DFT results

A (110)-oriented film of TiCoNiCu (ca. 8 Å thick, outermost copper exchanged for aluminum) was studied in DFT-PBEsol, where its calculated band gap equals 0.00 eV.
Within DFT-PBEsol, the (11-20) surface of AgMnSe2 (P-3m1) (5.6 Å film) is found to have a magnetic moment of 1.00 μB per atom.